Computed values

OFR2 run on YScCS (P6₃mc) finished: computed band-gap energy = 0.00 eV